According to PBEsol, a freestanding sheet of PbSe in Cmcm, No. 63 (1-layer-thick film) has a CBM depth below vacuum of 3.3 eV. Experimentally, PbSe (Fm-3m) has an electron affinity of 4.2 eV.
At the PBEsol level, neutral antisite Te on the Se sublattice (Te_Se) (site 1 of 2) in CsRbSe4Te in Cm, No. 8 (28-site supercell, all Δμ = 0 relative to the elemental phases) shows a defect formation energy of 0.2 eV.
At the PBE level, Au incorporated on the Cd sublattice (Au_Cd) in CaCdZn in Ima2, No. 46 (12.5% Au-doped) shows a density of electronic states g(E) within roughly 0.4 eV on either side of the Fermi level of 0.568 states/eV per atom.
At the PBE level, the (11-20) surface of Cd5S4Se in R3m (8.5 Å film) shows a calculated band gap of 1.6 eV.
According to PBE, a MnP-type GePd(001) slab in Pnma, No. 62 (9.5 Å slab) has a work function of 4.6 eV.
At the AM05 level, an AlNi2Y2(100) slab in Immm, No. 71 (6.2 Å slab) shows a density of electronic states g(E) within roughly 0.2 eV on either side of the Fermi level of 0.852 states/eV per atom.
According to PET-OMat-S (machine-learned potential), AsCe2N in R-3m, No. 166 (remark: without LO-TO splitting) has a highest Γ-point phonon frequency of 264 cm-1.
According to revTPSS, AgAl6Hf4Zn in C2/m, No. 12 has a calculated band gap of 0.0 eV.
At the PBEsol level, a monoclinic Cu2S3Sn(010) slab (5.7 Å slab) shows a mean nearest-neighbour (NN) spacing of 2.268 angstrom, a film thickness measured between the outermost atomic centers of 4.238 angstrom and a shortest nearest-neighbor distance of 2.216 angstrom.
At the PBEsol level, a (110) film of CoAl (about 10 Å thick, with Pt for the outermost Al) shows a density of electronic states g(E) within roughly 0.2 eV on either side of the Fermi level of 1.056 states/eV per atom, a spin polarisation of the electronic states near the Fermi level of -51.39 % and a largest local spin magnetic moment μ_spin of 1.551 μB.
According to PBEsol, Nb incorporated on the Mo sublattice (Nb_Mo) (site 3 of 4) in Mo7N8Ru in P-3m1, No. 164 (14.3% Nb-doped) has a cell parameter a of 2.842 angstrom, a c-axis lattice parameter of 22.63 angstrom, a ⟨d⟩ from the doped site to its 6 NNs of 2.237 angstrom and an atomic volume change ΔΩ/Ω0 of 0.923 %.
According to PBEsol, a thin (101)-oriented layer of CuO (around 8 Å in thickness) has a work function of 5.4 eV.